| crystal | system | functional | quadrupole coupling eQVzz/h of ⁶⁹Ga [MHz] | net spin on the atom (in its Voronoi cell) [electrons] |
|---|---|---|---|---|
| α-gallium nitride | Mg-Mg pair (Mg<sub>Ga</sub>–Mg<sub>Ga</sub>), charge -1, spin 1/2, about Cs symmetry, nucleus: Ga with 4 N at 1.91 to 1.96 Å, 3.7 Å from the atom with the most spin, mean of 2 alike | DD-PBE0 on HSE06 geometries | -11.5 | -0.001 |